Calculated properties

At the DD-r2SCAN level, substitutional zirconium on the gallium site (ZrGa) in monoclinic Ga₂O₃ (lowest formation energy configuration for each q) (remark: not checked against measurements) shows an Ω_rel for q = +1 with EF at the valence-band maximum of 8.5 Å^3, a charge-state +1 relaxation volume, Fermi level pinned to the conduction band edge of 15.7 Å^3, a dE_f/dε_∥ ((001) biaxial strain, tension positive, charge state +1, EF = E_VBM) of -144 meV/% and a ∂E_form/∂ε for [100] uniaxial loading with free lateral relaxation, tensile strain positive, charge +1, Fermi energy at the VBM of -25 meV/%. According to r2SCAN+rVV10, an m-Hf₀.₅Zr₀.₅O₂ (010) slab in vacuum (P21/c, 6 cation layers) (alternating Hf and Zr planes, in-plane lattice parameters relaxed, as-cut areas used, clean surfaces) (remark: not checked against measurements; the k-mesh can miss a band edge) has a surface ionization potential on the side where the vacuum level lies higher of 8.31 eV, an ionization energy (IE) on the side with the lower vacuum energy of 8.28 eV, an electron affinity (EA) at the higher-vacuum-level face of 4.16 eV, an electron affinity of the surface with the lower vacuum level of 4.13 eV and a calculated E_gap (counting any surface states) of 4.15 eV. At the PBE0-D3(BJ)//ωB97X-D3(BJ) level, the gas-phase dissociative ionization e⁻ + TiCpCl3 → TiCl3 + Cp⁺ + 2 e⁻ (remark: not checked against measurements) shows a 0 K thermochemical limit for the reaction of 11.33 eV. According to DFT-r2SCAN, substitutional tantalum on the magnesium site (TaMg) in sellaite (F₂Mg) has a net atomic charge of Ta from Bader analysis, defect charge state +3 of 3.34 e, a net atomic charge of Ta from Bader analysis, defect charge state +2 of 2.84 e, a net atomic charge of Ta from Bader analysis, defect charge state +1 of 2.27 e and a net atomic charge of Ta from Bader analysis, defect charge state 0 of 1.65 e. According to LAK ΔSCF on r2SCAN geometries, an In atom (neighbours O at 2.07, 2.09, 2.10, 2.14 and 2.20 Å; nearest metal In at 3.27 Å) in low-density amorphous structure of InGaZnO₄ at 5.53 grams per cubic centimetre (defect-free, melt-quenched sample 8) (remark: not checked against measurements; a learned potential made the glass) has a ΔEB(In 3d) with respect to the pristine-film In average of -0.03 eV. At the DFT-r2SCAN level, As on N's site in wurtzite GaN (P63mc) (charge +1, 1 unpaired electron) (remark: rough, as its electronic state depends on the k-points) shows an As displacement from the ideal lattice site of 0.06 Å. According to DFT-PBEsol, substitutional chromium on the cobalt site (CrCo) in fluorite-type CoSi₂ (No. 225) (remark: it may have changed its form; not checked against measurements) has a formation energy shift under -2% in-plane biaxial strain on (001), energetically preferred orientation of -230 meV and a formation energy at +1% strain under [100] uniaxial stress relative to the unstrained crystal, energetically most favourable orientation of -90 meV. At the B3LYP-D4/C-PCM with no outer waters level, aqueous [SiO2(C2H5O2)(OH)]²⁻ (tetrahedral, singlet, ligand bound by 1 alcohol O, protonated at alcohol O; ligand, in any protonation state: ethylene glycol) shows an O–H bond length for the most positively charged H of 0.967 Å, a zero point energy EZP of 251.0 kJ/mol and a coordination number of Si of 4.